1. silicon, V_Si-Ga_Si associate, charge -1, spin 1, about C3v symmetry, nucleus: Si with 3 Si at 2.37 Å, with the most spin, mean of 3 alike: DD-PBE0 on HSE06 geometries (remark: the isotropic part lacks core polarization) A_iso(²⁹Si) -208 MHz, anisotropic HF interaction constant b for ²⁹Si (defined by A∥ = a + 2b) -17.5 MHz